DFT results

r2SCAN+D3(BJ) run on trigonal BiSbI6 (P312), 2D form, 2 monolayers finished: conduction band minimum below the vacuum level = 3.93 eV
HSEsol run on anatase (TiO2), (100) face, 3.8 Å slab finished: conduction band minimum below the vacuum level = 4.37 eV [experimental value: TiO2 (anatase, I41/amd): electron affinity 3.9 eV]
r2SCAN meta-GGA run on ordered In0.5Ga0.5S, 2D form (remark: doubtful) finished: conduction band minimum below the vacuum level = 4.44 eV
MS2 run on orthorhombic HfSiO4(010) (Cmmm), 13.1 Å slab finished: conduction band minimum below the vacuum level = 5.58 eV
r2SCAN meta-GGA run on monoclinic MgSc2GeO6(010) (P21/c), 8.0 Å slab finished: conduction band minimum below the vacuum level = 3.04 eV
DFT-LDA run on tetragonal ordered AlSb0.5As0.5 (P4mm), 2D form, 1 monolayer (remark: doubtful) finished: conduction band minimum below the vacuum level = 4.82 eV
PBE+D3(BJ) run on monoclinic ordered W0.5Mo0.5STe (Cm), 2D form, 2 monolayers (remark: doubtful) finished: conduction band minimum below the vacuum level = 3.20 eV
HSEsol run on InSb3Se3Te3, 2D form (remark: doubtful) finished: conduction band minimum below the vacuum level = 4.77 eV
DFT (PBE) run on Sn2Se3S, sheet finished: conduction band minimum below the vacuum level = 5.21 eV
DFT (PBE) run on periclase (MgO), (110) face, 10.5 Å slab finished: conduction band minimum below the vacuum level = 2.61 eV [experimental value: MgO (rocksalt, Fm-3m): electron affinity 0.85 eV (300 K)]
r2SCAN+rVV10 run on monoclinic ordered MoS1.5Se0.5 (P21/m), 2D form, 3 monolayers (remark: doubtful) finished: conduction band minimum below the vacuum level = 4.14 eV
DFT (PBEsol) run on PbSiGe2 (P3m1), (11-20) surface, 4.2 Å film finished: conduction band minimum below the vacuum level = 4.48 eV